* RbClF2 in P4/mmm, #123: r2SCAN+rVV10 highest zone-centre vibrational wavenumber excluding the longitudinal-optical (LO) shift 487 cm⁻¹, scattering efficiency S of the strongest band at Raman shifts from 120 to 400 cm⁻¹ 0.0 10⁻⁹ per cm and steradian, Raman efficiency summed over all non-longitudinal modes between 120 and 400 cm⁻¹ 0.0 10⁻⁹ per cm and steradian
* Ta2NiH in I4/mcm, #140: r2SCAN meta-GGA highest zone-centre vibrational wavenumber excluding the longitudinal-optical (LO) shift 1307 cm⁻¹, min. optical phonon freq. 74 cm⁻¹, frequency of H vibrating in phase with its periodic images 1297 cm⁻¹
* KLiZn2As2 in P-3m1: r2SCAN meta-GGA highest zone-centre vibrational wavenumber excluding the longitudinal-optical (LO) shift 292 cm⁻¹, strongest Raman mode frequency 227 cm⁻¹, Raman scattering efficiency of the strongest peak above 50 cm⁻¹ 2606.3 10⁻⁹ per cm and steradian, total Raman dS/dΩ (non-LO modes with ω > 50 cm⁻¹) 4321.5 10⁻⁹ per cm and steradian, fraction of the total integrated Raman intensity in the strongest peak 60 %
* GdZrH4 in P4/mmm, #123: r2SCAN meta-GGA highest zone-centre vibrational wavenumber excluding the longitudinal-optical (LO) shift 1238 cm⁻¹, min. optical phonon freq. 140 cm⁻¹, frequency of H vibrating in phase with its periodic images 1096 cm⁻¹
* TiAl2Si in I4/mmm, #139: r2SCAN meta-GGA highest zone-centre vibrational wavenumber excluding the longitudinal-optical (LO) shift 396 cm⁻¹, min. optical phonon freq. 198 cm⁻¹, RMS phonon frequency 267 cm⁻¹
* Na2Zn(SeO3)2 in R-3, #148: r2SCAN meta-GGA highest zone-centre vibrational wavenumber excluding the longitudinal-optical (LO) shift 801 cm⁻¹, phonon frequency ω of the strongest Raman-active mode with 700 < ω < 1400 cm⁻¹ 801 cm⁻¹, scattering efficiency S of the strongest band at Raman shifts from 700 to 1400 cm⁻¹ 342.4 10⁻⁹ per cm and steradian, Raman efficiency summed over all non-longitudinal modes between 700 and 1400 cm⁻¹ 342.4 10⁻⁹ per cm and steradian, area of the dominant Raman band in the 700–1400 cm⁻¹ window normalised to the whole-spectrum area 57 %
* ScI3 in R-3, #148: r2SCAN+rVV10 highest zone-centre vibrational wavenumber excluding the longitudinal-optical (LO) shift 256 cm⁻¹, phonon frequency ω of the strongest Raman-active mode with 120 < ω < 400 cm⁻¹ 123 cm⁻¹, scattering efficiency S of the strongest band at Raman shifts from 120 to 400 cm⁻¹ 1187.4 10⁻⁹ per cm and steradian, Raman efficiency summed over all non-longitudinal modes between 120 and 400 cm⁻¹ 1404.6 10⁻⁹ per cm and steradian, area of the dominant Raman band in the 120–400 cm⁻¹ window normalised to the whole-spectrum area 54 %
* Li2SrSiTe4 in I-42m: r2SCAN+rVV10 highest zone-centre vibrational wavenumber excluding the longitudinal-optical (LO) shift 359 cm⁻¹, ν (strongest IR line) 324 cm⁻¹, IR intensity ratio I_max/ΣI 50 %, IR intensity of the strongest mode 1078 km/mol per formula unit, volume-normalized sum of all IR mode intensities 9.09 km/mol per Å³
* LaZn5 in P6/mmm, #191: r2SCAN meta-GGA highest zone-centre vibrational wavenumber excluding the longitudinal-optical (LO) shift 218 cm⁻¹, min. optical phonon freq. 91 cm⁻¹, frequency of La vibrating in phase with its periodic images 112 cm⁻¹
* Tl2(C3H6)(B12H12) in R3: r2SCAN+rVV10 highest zone-centre vibrational wavenumber excluding the longitudinal-optical (LO) shift 3243 cm⁻¹, phonon frequency ω of the strongest Raman-active mode with 700 < ω < 1400 cm⁻¹ 762 cm⁻¹, scattering efficiency S of the strongest band at Raman shifts from 700 to 1400 cm⁻¹ 278.2 10⁻⁹ per cm and steradian, Raman efficiency summed over all non-longitudinal modes between 700 and 1400 cm⁻¹ 472.0 10⁻⁹ per cm and steradian, area of the dominant Raman band in the 700–1400 cm⁻¹ window normalised to the whole-spectrum area 22 %
* BiAl2S4 in P4/nnc, #126: r2SCAN meta-GGA highest zone-centre vibrational wavenumber excluding the longitudinal-optical (LO) shift 528 cm⁻¹, phonon frequency ω of the strongest Raman-active mode with 120 < ω < 400 cm⁻¹ 200 cm⁻¹, scattering efficiency S of the strongest band at Raman shifts from 120 to 400 cm⁻¹ 950.6 10⁻⁹ per cm and steradian, Raman efficiency summed over all non-longitudinal modes between 120 and 400 cm⁻¹ 1636.8 10⁻⁹ per cm and steradian, area of the dominant Raman band in the 120–400 cm⁻¹ window normalised to the whole-spectrum area 27 %
* CaIrGe3 in I4mm, #107: r2SCAN meta-GGA highest zone-centre vibrational wavenumber excluding the longitudinal-optical (LO) shift 251 cm⁻¹, min. optical phonon freq. 96 cm⁻¹, frequency of Ca vibrating in phase with its periodic images 141 cm⁻¹
* Cs2KInCl6 in C2/m, #12: r2SCAN meta-GGA highest zone-centre vibrational wavenumber excluding the longitudinal-optical (LO) shift 287 cm⁻¹, phonon frequency ω of the strongest Raman-active mode with 120 < ω < 400 cm⁻¹ 287 cm⁻¹, scattering efficiency S of the strongest band at Raman shifts from 120 to 400 cm⁻¹ 80.7 10⁻⁹ per cm and steradian, Raman efficiency summed over all non-longitudinal modes between 120 and 400 cm⁻¹ 149.3 10⁻⁹ per cm and steradian, area of the dominant Raman band in the 120–400 cm⁻¹ window normalised to the whole-spectrum area 54 %
* Li2MgGeS4 in P-42m, #111: r2SCAN meta-GGA highest zone-centre vibrational wavenumber excluding the longitudinal-optical (LO) shift 433 cm⁻¹, phonon frequency ω of the strongest Raman-active mode with 120 < ω < 400 cm⁻¹ 365 cm⁻¹, scattering efficiency S of the strongest band at Raman shifts from 120 to 400 cm⁻¹ 261.9 10⁻⁹ per cm and steradian, Raman efficiency summed over all non-longitudinal modes between 120 and 400 cm⁻¹ 428.4 10⁻⁹ per cm and steradian, area of the dominant Raman band in the 120–400 cm⁻¹ window normalised to the whole-spectrum area 58 %
* Y2PdSi3 in P6/mmm, #191: r2SCAN meta-GGA highest zone-centre vibrational wavenumber excluding the longitudinal-optical (LO) shift 475 cm⁻¹, min. optical phonon freq. 97 cm⁻¹, RMS phonon frequency 247 cm⁻¹
* Sn2OF2 in C2/m, #12: r2SCAN+rVV10 highest zone-centre vibrational wavenumber excluding the longitudinal-optical (LO) shift 638 cm⁻¹, phonon frequency ω of the strongest Raman-active mode with 120 < ω < 400 cm⁻¹ 208 cm⁻¹, scattering efficiency S of the strongest band at Raman shifts from 120 to 400 cm⁻¹ 489.8 10⁻⁹ per cm and steradian, Raman efficiency summed over all non-longitudinal modes between 120 and 400 cm⁻¹ 1323.3 10⁻⁹ per cm and steradian, area of the dominant Raman band in the 120–400 cm⁻¹ window normalised to the whole-spectrum area 22 %
* Li2WO4 in P-1, #2: r2SCAN meta-GGA highest zone-centre vibrational wavenumber excluding the longitudinal-optical (LO) shift 856 cm⁻¹, scattering efficiency S of the strongest band at Raman shifts from 700 to 1400 cm⁻¹ 409.5 10⁻⁹ per cm and steradian, Raman efficiency summed over all non-longitudinal modes between 700 and 1400 cm⁻¹ 882.2 10⁻⁹ per cm and steradian, area of the dominant Raman band in the 700–1400 cm⁻¹ window normalised to the whole-spectrum area 28 %
* GdMnOsH6 in F-43m, #216: r2SCAN meta-GGA highest zone-centre vibrational wavenumber excluding the longitudinal-optical (LO) shift 1921 cm⁻¹, min. optical phonon freq. 82 cm⁻¹, frequency of H vibrating in phase with its periodic images 1164 cm⁻¹
* Hf6Cu8Be15 in Fm-3m: r2SCAN meta-GGA highest zone-centre vibrational wavenumber excluding the longitudinal-optical (LO) shift 602 cm⁻¹, min. optical phonon freq. 89 cm⁻¹, RMS phonon frequency 362 cm⁻¹
* K2Li2TiSe4 in Ibam, #72: r2SCAN meta-GGA highest zone-centre vibrational wavenumber excluding the longitudinal-optical (LO) shift 407 cm⁻¹, strongest Raman mode frequency 222 cm⁻¹, Raman scattering efficiency of the strongest peak above 50 cm⁻¹ 599.6 10⁻⁹ per cm and steradian, total Raman dS/dΩ (non-LO modes with ω > 50 cm⁻¹) 1523.6 10⁻⁹ per cm and steradian, area of the strongest Raman peak normalized to the total area above 50 cm⁻¹ (LO phonons omitted) 39 %
* KVF6 in R-3, #148: r2SCAN meta-GGA highest zone-centre vibrational wavenumber excluding the longitudinal-optical (LO) shift 671 cm⁻¹, phonon frequency ω of the strongest Raman-active mode with 120 < ω < 400 cm⁻¹ 332 cm⁻¹, scattering efficiency S of the strongest band at Raman shifts from 120 to 400 cm⁻¹ 75.2 10⁻⁹ per cm and steradian, Raman efficiency summed over all non-longitudinal modes between 120 and 400 cm⁻¹ 99.8 10⁻⁹ per cm and steradian, area of the dominant Raman band in the 120–400 cm⁻¹ window normalised to the whole-spectrum area 26 %
* CsAlMo2O8 in P-3m1, #164: r2SCAN meta-GGA highest zone-centre vibrational wavenumber excluding the longitudinal-optical (LO) shift 1015 cm⁻¹
* Li2In in Cmcm, #63: r2SCAN meta-GGA highest zone-centre vibrational wavenumber excluding the longitudinal-optical (LO) shift 354 cm⁻¹, min. optical phonon freq. 53 cm⁻¹, RMS phonon frequency 239 cm⁻¹
* TlReO4 in I41/amd, #141: r2SCAN meta-GGA highest zone-centre vibrational wavenumber excluding the longitudinal-optical (LO) shift 996 cm⁻¹, phonon frequency ω of the strongest Raman-active mode with 700 < ω < 1400 cm⁻¹ 996 cm⁻¹, scattering efficiency S of the strongest band at Raman shifts from 700 to 1400 cm⁻¹ 355.7 10⁻⁹ per cm and steradian, Raman efficiency summed over all non-longitudinal modes between 700 and 1400 cm⁻¹ 532.8 10⁻⁹ per cm and steradian, area of the dominant Raman band in the 700–1400 cm⁻¹ window normalised to the whole-spectrum area 37 %